First-principles data

[GGA-PBEsol] monoclinic TiSi₅C₅Sn (Pm): mean bond length between the Ti site and its 4 nearest neighbours = 2.343 Å
[EAM (force field)] Fe2Co5Ni (P4/mmm), -1% uniaxial strain along [001]: average volume per atom = 11.2 A^3/atom